hydrogen in-diffusion at Ru(10-10), the most weakly bound atom of an adsorbed layer of 14.4 H atoms/nm² (10 per cell), with the others left on the surface, from its most stable site on the surface to that up to 2.15 Å deep, no tunneling by rev-vdW-DF2 + harmonic transition-state theory (remark: not checked against measurements; the saddle leads to a state with another adatom moved) → log₁₀ rate constant (s⁻¹) at 200 °C -0.3, log₁₀ rate constant (s⁻¹) at 300 °C 2.0, log₁₀ rate constant (s⁻¹) at 400 °C 3.6